compound  symmetry  system  method  remark  energy of substitution [eV]
TaO2F  Imma  Nb-on-Ta substitution (Nb_Ta), 1 in 8  GGA-PBEsol  -  0.65
Sb2Se2Te  R-3m  Pt-on-Sb substitution (Pt_Sb), 1 in 26  MACE-MPA-0+D3(BJ) (machine-learned potential)  -  0.24
β′-LiNiPO4  -  Ge-on-P substitution (Ge_P), 1 in 6  r²SCAN  -  4.73
Ga2TeS  -  Si-on-Ga substitution (Si_Ga) (next to 1 Ga, 1 S and 2 Te) in a sheet, 1 in 16  r2SCAN+SOC  doubtful: it includes the strain energy of another functional's geometry  1.62
HfW3Mo4N8  Pm  C-on-N substitution (C_N) (site 2 of 8), 1 in 16  GGA-PBEsol  -  1.34
TiNbSi  P31m  W-on-Ti substitution (W_Ti), 1 in 9  rev-vdW-DF2  doubtful: it includes the strain energy of another functional's geometry  1.21
RhSi2  C2/m  Ni substituting for Rh, 1 in 12  GGA-PBEsol  -  0.40
HfTi3Nb2N6  P4/mmm  Zr-on-Hf substitution (Zr_Hf), 1 in 4  r2SCAN+SOC  doubtful: it includes the strain energy of another functional's geometry  0.02
Sn4S5SeTe2  Pm  Cl-on-S substitution (Cl_S) (site 5 of 5), 1 in 10  PET-MAD-S 1.6 (machine-learned potential)  doubtful: it includes the strain energy of another functional's geometry  -0.48
SrCO3  Imm2  B-on-C substitution (B_C), 1 in 8  r²SCAN  -  -0.50
NaCdSb  P4/nmm  Al substituting for Cd, 1 in 8  HSE  doubtful: it includes the strain energy of another functional's geometry  0.65
Ruddlesden–Popper Sr3Ti2O7  -  Mg-on-Ti substitution (Mg_Ti), 1 in 8  GGA-PBEsol  -  6.34
NbPt6In  P4/mmm  Ti substituting for Nb, 1 in 4  PET-OMat-S (machine-learned potential)  -  -0.96
BaMgAu2Ga  I-4m2  In-on-Au substitution (In_Au), 1 in 10  HSE  doubtful: it includes the strain energy of another functional's geometry  0.59
A15 Ta3Sn  -  Ge-on-Sn substitution (Ge_Sn), 1 in 8  MACE-MPA-0 (machine-learned potential)  -  -0.36
Sc10Ge3Te3  P-62m  Zr-on-Sc substitution (Zr_Sc) (next to 3 Ge, 10 Sc and 2 Te), 1 in 20  MACE-MPA-0 (machine-learned potential)  -  0.30
MgW2O6  Pmn21  N substituting for O (site 1 of 4), 1 in 24  GGA-PBEsol  -  2.38
A15 Cr  -  Mn at a substitutional site (Mn_Cr) (14-fold site), 1 in 32  r²SCAN  -  0.43
hexagonal ZrP  P63/mmc  Nb-on-Zr substitution (Nb_Zr), 1 in 16  r²SCAN  -  1.41
BiSb2GaTe6  P1  As-on-Te substitution (As_Te) (site 2 of 6), 1 in 18  r2SCAN+rVV10  doubtful: the cells may differ in a second way, such as a distortion that only some of them made, so their differences needn't come from the stated change  0.47
Sr2Ir2GaGe  P4mm  In-on-Ge substitution (In_Ge), 1 in 4  GGA-PBEsol  -  1.04
HfNi4Si2  P42/mnm  Sn-on-Si substitution (Sn_Si), 1 in 8  HSE  -  1.89
Mo2Co2Ni3Si8  R3m  Ge-on-Si substitution (Ge_Si) (site 6 of 8), 1 in 24  optB88-vdW  doubtful: it includes the strain energy of another functional's geometry  0.29
LaNi4B  P6/mmm  Ga substituting for B, 1 in 6  r2SCAN+SOC  doubtful: it includes the strain energy of another functional's geometry  1.13